First-principles data

CaLaPd₂Al₄ (Amm2) by r²SCAN → Vzz at the Ca nucleus -2.84 ×10²¹ V/m², η of the EFG at Ca 0.74, absolute value of eQV_zz/h at the calcium nucleus 2.81 MHz, position of the highest-frequency peak in the calcium NQR spectrum 0.566 MHz, Vzz at the La nucleus 13.2 ×10²¹ V/m², η of the EFG at La 0.73
Ca₂CeHfN₄ (P2/m) by HSE → calculated Eg^dir 1.82 eV, calculated fundamental gap including spin–orbit effects 1.74 eV, calculated direct band gap with SOC 1.79 eV
Sc₄RuRh (P4/mmm) by r²SCAN → spectral width of the indefinite-permittivity range 0.00 eV, mean ε2 over 800–2500 nm (interband only, no Drude term) 35
La₂HfN₂S₂ (I4/mmm) by r²SCAN → atomic volume 19.0 Å3/atom
SrCaTiO₄ (I4mm) by r²SCAN shifted to the HSE06 gap → direct absorption edge (α = 1 μm⁻¹) 4.48 eV, calculated energy difference ΔE (absorption onset minus band gap) 1.01 eV, direct absorption edge (α = 10 μm⁻¹) 4.60 eV, α_direct at λ = 589 nm 0.00 per μm, ideal solar cell efficiency for a 0.5 μm thick absorber with direct absorption only 0.1 %
RbTl₃Pa₂Se₆ (C2/m) by r²SCAN+rVV10 → magnetic moment per atom 0.00 μB/atom
KCoAsO₄ (R-3) by r²SCAN+U → conduction-band effective mass 0.47 mₑ
Na3In2RhO6 (C2/m) by r²SCAN → O 2p electron count per atom (filled states) 5.0, VBM-referenced center of mass of the occupied O 2p partial DOS -3.26 eV
Ni2MnTe3 (P21/m) by r²SCAN+rVV10 → mean Ni Bader volume 13.0 Å³, mean Mn Bader volume 12.0 Å³, mean Te Bader volume 31.3 Å³
C14H10HgN6S2 (C2/c) by r²SCAN+rVV10 shifted to the HSE06 gap → n at 589 nm along the indicatrix axis 24° from the crystallographic c axis 1.85, n(589 nm) at 30° from the a axis 2.04, b-axis refractive index at 589 nm 2.10
BaLaAgS3 (C2/m) by r²SCAN+rVV10 → modulus of rigidity (G) 26.9 GPa, Young's modulus (Y) 69.7 GPa, Poisson's ratio 0.30, ρ 5.06 g/cm³, incompressibility K 56.2 GPa, universal elastic anisotropy index 0.34
TiRhIrGa (F-43m) by r²SCAN → atomic volume 14.2 Å3/atom
SrNiZn₃ (Pm-3m) by r²SCAN → Im ε_inter at ħω = 0.5 eV 3.2, Im ε_inter at ħω = 0.75 eV 1.9, Im ε_inter at ħω = 1 eV 13, Im ε_inter at ħω = 1.25 eV 18, Im ε_inter at ħω = 1.5 eV 9.5, Im ε_inter at ħω = 2 eV 13
VSbO4 (I41md) by r²SCAN → electron eff. mass (ab plane) 0.42 mₑ, me* along c 0.33 mₑ
Zn5Al (Cmmm) by r²SCAN → Vzz at the Al nucleus 0.02 ×10²¹ V/m²
LaYPd₄ (Cmcm) by r²SCAN → C44 37.0 GPa, C55 44.9 GPa, C66 27.9 GPa